Au2Ca2Cu (Immm) was studied in r²SCAN, where its interband ε2 (3 eV) equals 4.8 and its interband ε2 (5 eV) equals 3.9.

CaNi2Y (Amm2) was studied in r²SCAN, where its permittivity at 633 nm (ε1) equals -2.4 and its permittivity at 633 nm (ε2) equals 17.